Calculated properties

Task: estimate the r2SCAN + spin-orbit coupling result for CaCdGe [No. 189] (r2SCAN lattice parameters and atomic positions) (remark: its Fermi surface is small, so slight doping could change this greatly).
Answer: Fermi velocity averaged over the Fermi surface 4.73 ×10⁵ m/s

Q: What does ωB97M-V/SMD//B3LYP-D4 give for hydrolysis of the Ge–Sn bond in the GeSn cluster model GeF$_3$-SnH$_3$ by H2O in aqueous solution (in neat water with 3 additional explicit waters, associative route) (remark: this method missed its lab check)?
A: The electronic complexation energy (reactant complex minus separated reactants) is -23.8 kJ/mol, the electronic energy of the first transition state relative to the separated reactants (2 Ge-O bonds form) is -10.3 kJ/mol, the electronic energy of the first intermediate (adduct) relative to the separated reactants is -15.3 kJ/mol, the TS2 electronic energy referenced to the free reactants (Ge-Sn bond-breaking step involving 2 H transfers) is 121.5 kJ/mol, the ΔE$_{elec}$ of INT2 (bond broken, new group on the center) vs. separated reactants is 111.6 kJ/mol and the electronic energy of the hydrogen-transfer transition state (TS3) referenced to the infinitely separated reactants is 128.4 kJ/mol.

Q: What does r2SCAN+rVV10 give for octafluorocyclobutane adsorbed on a free monolayer of h-BN (molecularly adsorbed at 0.74 per nm²)?
A: The nearest nonbonded approach of adsorbate F to surface B is 3.00 Å.

Q: What does r2SCAN-D4//PBE0-D3(BJ) give for the gas-phase reaction LaCl3(NH2Me) → LaCl3 + MeNH2 (remark: not checked against measurements)?
A: The BDE_298 is 123.7 kJ/mol.

Task: estimate the r2SCAN+rVV10 result for XeF$_2$(ads) on clean Rh(111) (coverage 1.01 per nm², reacted: split into Xe (on Rh) and 2 × F (on Rh), 2 Xe-F bonds opened).
Answer: change in nonlocal dispersion energy on adsorption -0.38 eV

Task: estimate the PBEsol on HSE06 geometries result for a Mo-on-Hf substitution (Mo$_{Hf}$) in monoclinic HfO$_2$ (charge +1, spin 1/2, about C1 symmetry, nucleus: Hf with 7 O at 2.03 to 2.24 Å, 3.29 Å from the atom with the most spin).
Answer: ∫(ρ↑ − ρ↓) dV over the atom's Voronoi cell 0.002 electrons

Task: estimate the r2SCAN+rVV10 result for Mo(C6H6)2 adsorbed on a full inhibitor layer of butanethiol (bound by BuSH → C4H9S* + ½ H2; 5.6 per nm²), less one molecule per cell, on bare TiN(100) surface (lateral cell area: 1.78 nm²) (remark: not checked against measurements; a structure isn't fully relaxed; the reference layer relaxed to a lower form).
Answer: molecular adsorption energy (negative if bound) -0.60 eV

Q: What does DD-PBE0 on HSE06 geometries give for O on C's site next to a vacancy of C in C [Fd-3m] (charge 0, spin 1, about C3v symmetry, nucleus: C with 4 C at 1.53 to 1.55 Å, 2.44 Å from the atom with the most spin, mean of 3 alike)?
A: The ¹³C isotropic hyperfine parameter a$_{iso}$ is 13.3 MHz, the axial component b of the carbon-13 hyperfine tensor (A∥ = a + 2b) is 1.81 MHz and the ∫(ρ↑ − ρ↓) dV over the atom's Voronoi cell is 0.027 electrons.

Task: estimate the r2SCAN result for the Σ5 (001) twist grain boundary in C11b MoSi2 (remark: not checked against measurements).
Answer: grain boundary energy 2.357 J/m2 and excess volume per area, ΔV/A 0.25 Å

Task: estimate the ωB97M-V//ωB97X-D3(BJ) result for the gas-phase dissociation WCp(CO)2⁻ → W(CO)2⁻ + Cp (remark: not checked against measurements; a ground state's spin is unsure; spin-contaminated).
Answer: ΔE$_{diss}$(0 K) 4.96 eV

Task: estimate the HSE06 on r2SCAN geometries result for an In atom (bonded to 6 O; 3.66 Å from the defect) at interstitial H (charge -1; as H on metal; nearest metals Ga at 1.6 Å, Zn at 2.0 Å, Ga at 2.6 Å, Zn at 3.1 Å and In at 3.2 Å) in low-density amorphous InGaZnO$_4$ (5.53 g/cm³) (remark: such values missed their lab check, which had only other elements; a learned potential made the glass; usually not the lowest form at this charge).
Answer: quadrupole coupling constant C_Q of ¹¹⁵In -179 MHz

Q: What does r2SCAN give for a Zn atom (with a share of the trapped electrons; neighbours O at 2.02, 2.02 and 2.05 Å; nearest metal In at 2.71 Å; 1.7 Å from the defect) at an O vacancy (charge 0; the missing O was bonded to 2 In and 3 Zn; nearest metals Zn at 1.7 Å, In at 2.0 Å, Zn at 2.2 Å, Zn at 2.6 Å and In at 2.6 Å) in amorphous InZnO_x (In/Zn = 1/1) (remark: not checked against measurements; a learned potential made the glass; with the core hole its sign may differ)?
A: The Zn 1s BE shift (initial state only) vs. mean Zn BE of the defect-free film is 0.96 eV and the initial-state ΔBE(Zn 1s) vs. the same atom without the defect is 0.70 eV.

Task: estimate the r2SCAN+rVV10//rev-vdW-DF2 result for the decomposition SiFCH3* → SiCH3* + F* over Si-terminated PtSi(011), indexed with b < a < c (remark: the same calculation in rev-vdW-DF2 missed its lab check).
Answer: activation energy from the adsorbed reactant 0.51 eV

Q: What does RPBE ΔSCF on r2SCAN+rVV10 geometries give for an O atom (bonded to 2 O) of gaseous ozone (O3) (free molecule)?
A: The O 1s binding energy (referenced to the vacuum level, calibrated to one measured line) is 547.03 eV and the O 1s XPS peak shift in binding energy, referenced to O with 2 bonded H neighbours in H$_2$O vapour is 7.13 eV.

Q: What does harmonic transition-state theory on optB88-vdW//rev-vdW-DF2 give for the surface step CH3CH2C(O)CCHC* + O* → CH3CHC(O)CCHC* + OH* on the (110) face of molybdenum (remark: the same calculation in rev-vdW-DF2 missed its lab check on barriers)?
A: The log10 of the forward rate constant in s⁻¹ at 200 °C, per site at unit coverages is -0.5, the log10 of the forward rate constant in s⁻¹ at 300 °C, per site at unit coverages is 1.7, the log10 of the forward rate constant in s⁻¹ at 400 °C, per site at unit coverages is 3.4 and the 300 °C reverse rate constant per site at unit coverages, log10(k/s⁻¹) is 10.3.

Task: estimate the r2SCAN result for N on O's site in amorphous In-Ga oxide (In:Ga = 1:2) (at an O site originally bonded to Ga at 1.87 Å, Ga at 1.88 Å, Ga at 2.04 Å) (remark: a learned potential made the glass; not checked against measurements, and a related check on crystals missed; one site in one model).
Answer: (+/-) charge transition level above the VBM 1.17 eV

Q: What does PBEsol give for manganese on the ruthenium site at the prism-plane a-type edge dislocation in Ru [No. 194] (1/3⟨11-20⟩(1$\bar{1}$00) slip system, line direction ξ = [0001], 1 defect per 8.5 Å of line length)?
A: The nearest-neighbor distance of Mn at the dislocation core is 2.47 Å, the Löwdin charge on Mn at the dislocation core is 0.34 e, the core-centre distance of the minimum-energy site is 1.6 Å and the Voronoi excess volume of its most favourable core site before segregation is -4.3 %.

Q: What does RPBE//rev-vdW-DF2 give for Al(N(CH$_3$)$_2$)Cl$_2$* decomposition to Al(N(CH$_3$)$_2$)Cl* + Cl* over the Al/Rh-terminated (110) surface of RhAl?
A: The activation energy from the adsorbed reactant is 0.14 eV and the TS energy vs. gas-phase reactant is -0.86 eV.

Task: estimate the r2SCAN result for interstitial H near the interface of monoclinic HfO2(001) on amorphous SiO2 (2.3 Å into the monoclinic HfO2 from interface 2, bonded to 1 O at charge +1, bonded to 2 Hf at charge -1) (remark: one site in one model; its depth differs with its charge; the same calculation in HSE06 missed its lab check).
Answer: +1/-1 transition energy with respect to the valence-band top of monoclinic HfO$_2$ 3.49 eV

Task: estimate the rev-vdW-DF2 result for the reaction TiCl4(g) + SiCl4(g) + 4 H2(g) → TiSi(s) + 8 HCl(g) (remark: this method missed its lab check, putting depositions too far uphill).
Answer: electronic reaction energy ΔE$_r$ 6.20 eV, Gibbs free energy of reaction at 200 °C and 1 bar partial pressure of each gas 4.74 eV, Gibbs free energy of reaction at 300 °C and 1 bar partial pressure of each gas 4.43 eV and Gibbs free energy of reaction at 400 °C and 1 bar partial pressure of each gas 4.13 eV

Q: What does r2SCAN+rVV10 give for the etch step (*Ge)2(*GeCl)GeCl + Cl(g) → (*Ge)2GeCl2 + *GeCl• (Cl• breaking the Ge-Ge dimer bond) on Ge(100) 2×1 with both atoms of every dimer bearing one Cl (lateral cell area of 1.28 nm²) (remark: not checked against measurements; without the halogen atom's spin-orbit coupling)?
A: The energy change from the separated reactants to the product is -1.74 eV.

Task: estimate the LAK ΔSCF on r2SCAN geometries result for a Zn atom (with a share of the trapped electrons; neighbours O at 1.95, 1.99 and 2.07 Å; nearest metal In at 2.67 Å; 1.75 Å from the defect) at an O vacancy holding one H (charge -1; as H on metal; the missing O was bonded to 3 Ga; nearest metals In at 1.6 Å, Zn at 1.7 Å, In at 2.6 Å, Ga at 2.7 Å and Zn at 3.9 Å) in amorphous In-Ga-Zn oxide (In:Ga:Zn = 1:2:1) (remark: not checked against measurements; a learned potential made the glass; metals trap two of the electrons, and in HSE06 such forms are almost never as stable as charge +1; without the cell's charged background, about 0.2 eV higher per unit of positive charge).
Answer: E$_B$(Zn 2p) − ⟨E$_B$(Zn 2p, defect-free film)⟩ -0.06 eV

Q: What does PBEsol on HSE06 geometries give for an O monovacancy (V$_{O}$) in hexagonal La$_2$O$_3$ [No. 164] (charge +1, spin 1/2, on the O site with 6 La at a mean 2.73 Å, about D3d symmetry, nucleus: O with 4 La at 2.37 to 2.40 Å, 2.4 Å from the atom with the most spin, mean of 6 alike)?
A: The isotropic part of the ¹⁷O hyperfine tensor is -1.38 MHz, the b(¹⁷O) in A∥ = a + 2b is -0.26 MHz, the ¹⁷O C$_Q$ is -0.46 MHz and the ∫(ρ↑ − ρ↓) dV over the atom's Voronoi cell is 0.002 electrons.

Task: estimate the HSE06 ΔSCF on r2SCAN geometries result for a Hf monovacancy adjacent to a H interstitial defect (V$_{Hf}$–H$_{i}$) in HfZrO$_4$ [No. 7] (polar orthorhombic phase, Hf and Zr in alternate (001) planes, charge -3, atom: Zr with 7 O at 1.94 to 2.28 Å, 3.4 Å from the defect) (remark: such values missed their lab check, which had only other elements).
Answer: Zr 3d XPS chemical shift relative to the defect-free host -0.75 eV

Q: What does ωB97M-V//ωB97X-D3(BJ) give for gaseous FeCpH(CO) (name: carbonyl(cyclopentadienyl)hydridoiron)?
A: The contribution of iron 3d atomic orbitals to the molecular orbital that loses an electron on vertical ionization is 83 %, the contribution of carbon 2p atomic orbitals to the molecular orbital that loses an electron on vertical ionization is 11 %, the contribution of oxygen 2p atomic orbitals to the molecular orbital that loses an electron on vertical ionization is 5 % and the r.m.s. radius of the orbital that loses an electron on vertical ionisation is 1.2 Å.

Q: What does r2SCAN give for interstitial H in Pd [Fm-3m] (another low site, H next to 6 Pd, 1.96 Å from the nearest ideal Pd site) (remark: run without spin, though r2SCAN would give the crystal moments)?
A: The nearest H–Pd separation is 1.98 Å.

Task: estimate the HSE06 result for interstitial N in β-Ga2O3 [C2/m] (net spin 1 μB at charge +4 and 0 μB at charge +3) (remark: the same atoms are lower as another defect; from an extrapolated curve; such barriers missed their lab check, and real ones can be far lower).
Answer: nonradiative electron capture barrier in the Marcus approximation, charge state +4 before capture 0.47 eV

Task: estimate the scalar-relativistic MP2 result for a two-atom system of uncharged Ir and Bi in free space (lowest state found, head-on (180° c.m. scattering), c.m. energies) (remark: not checked against measurements).
Answer: turning-point distance for a collision energy of 300 eV 1.058 Å

Q: What does CCSD(T)//PBE0-D3(BJ) give for the gas-phase reaction Al(CH2Ph)Cl2 → AlCl2 + CH2Ph (remark: not checked against measurements)?
A: The BDE_298 is 293.4 kJ/mol.

Q: What does HSE06-D3//r2SCAN+rVV10 give for AlMe2Cl adsorbed on β-Si3N4(0001) with 6.0 F and 6.0 NH per nm² (molecularly adsorbed at 0.67 per nm²) (remark: not checked against measurements)?
A: The adsorption energy relative to half a free dimethylaluminum chloride molecule, [AlMe2Cl]2 is -0.26 eV.

Q: What does r2SCAN+rVV10 give for EtOH adsorbed on Si0.5Ge0.5(100), with OH on each dimer's Si and H on its Ge, on alternate sides of the row (molecularly adsorbed at 0.82 per nm²) (remark: one random arrangement of the alloy)?
A: The deformation energy of the surface is 0.05 eV, the adsorbate strain energy (distortion/interaction analysis) is 0.01 eV, the interaction energy of the deformed adsorbate and surface is -0.81 eV and the change in nonlocal dispersion energy on adsorption is -0.17 eV.

Task: estimate the ωB97M-V//ωB97X-D3(BJ) result for dissociative electron capture by gaseous BF(NH$_2$)$_2$ to form the BF(NH$_2$)⁻ anion and neutral NH$_2$ (remark: not checked against measurements).
Answer: reaction threshold energy from thermochemistry at 0 K 5.15 eV